Within r2SCAN, a sheet of As2Te3 (+1.2% biaxial strain in its plane) is found to have a ⟨dNN⟩ of 2.697 angstrom, a thickness d from the bottommost to the topmost atom of 6.041 angstrom, a shortest As–X distance (X in the first shell) of 2.614 angstrom and a longest As bond length in the first coordination shell of 2.990 angstrom.

monoclinic AlIn7As6Sb2 (Pm) was studied in PET-OMat-S (machine-learned potential) (remark: without LO-TO splitting), where its highest Γ-point phonon frequency equals 314 cm⁻¹.

In the lab, Zn0.6Mg0.4O (alloy, wurtzite, P63mc) shows an optical gap of 4.35 eV (film, 298 K, direct-gap plot, excitonic edge, barrier layer, optical transmittance). Within SCAN, monoclinic Zn3Mg2O5 (Cm) (-0.5% biaxial strain in the (001) plane) is found to have a theoretical direct band gap of 2.025 eV.

Within PBEsol, Ge7Si (P3m1) is found to have a cell volume per atom of 22 Å³/atom.

Within HSE06@PBE, PbCdS2 (Cm) is found to have a theoretical band-gap energy of 1.6 eV.

Within r2SCAN, tetragonal AlFeBi2O6 (P4/mmm) is found to have a DOS within ~0.2 eV of EF of 0.120 states/eV per atom and a spin polarization P close to the Fermi level of -28.10 %.

orthorhombic TiZrHfN3 (Imm2) (-0.8% uniaxial strain along [100]) was studied in r²SCAN+rVV10, where its theoretical band-gap energy equals 0.0 eV.

rhombohedral WZrN2 (R-3m) was studied in SevenNet-l3i5 (machine-learned potential) (remark: doubtful: it relaxed to a cell whose proportions differ from the given one's by over 8%), where its cell volume per atom equals 11 Å³/atom.